First-principles data

[PBEsol on r²SCAN+rVV10 geometries] a free-standing (101) film of 8 cation layers cut from polar orthorhombic (Pca21) HfO2, polar axis c, at +3% biaxial strain, with 1 × (OH⁻ added on the positive face and H⁺ added on the negative face) per 39 Å² cell (remark: not checked against measurements): surface energy σ (mean of both faces, relative to the equally strained crystal and free H2O at 0 K) = 1.22 J/m^2, energy relative to the bulk monoclinic (P21/c) phase without strain and free H2O at 0 K = 490.7 meV per cation, energy of the corresponding bulk at the same strain with respect to unstrained monoclinic (P21/c) bulk = 124.1 meV per cation, E_ads per charge pair put on the faces of the bare film by taking up H2O (negative if favourable) = -2.549 eV
[LDA on r²SCAN+rVV10 geometries] freestanding anatase-phase (I41/amd) TiO2 nanosheet with (110) faces and 8 cation layers, zero adsorbate coverage (remark: not checked against measurements): surface energy σ (mean of both faces) = 1.41 J/m^2, magnitude of the vacuum-level step across the film = 0.00 eV
[LDA on r²SCAN+rVV10 geometries] a free-standing (101) film of 2 cation layers cut from tetragonal (P42/nmc) Hf0.5Zr0.5O2, indexed on a 3.6 × 3.6 × 5.2 Å cell, Hf and Zr in alternate planes, bare (remark: not checked against measurements): surface energy σ (mean of both faces) = 1.39 J/m^2, energy measured from that of the bulk P21/c monoclinic structure = 1060.1 meV per cation, parent bulk phase energy with the monoclinic (P21/c) bulk set to zero = 84.7 meV per cation, magnitude of the vacuum-level step across the film = 0.03 eV
[one-shot HSE06 on r²SCAN+rVV10 orbitals and geometries] a free-standing (110) film of 8 cation layers cut from polar orthorhombic (Pca21) ZrO2, polar axis c, with 2 H2O taken up on each face per 37 Å² cell (remark: the same calculation in r2SCAN+rVV10 missed its lab check): surface energy σ (mean of both faces, relative to the crystal and free H2O at 0 K) = 0.07 J/m^2, adsorption energy per H2O relative to the bare film (negative if favorable) = -1.699 eV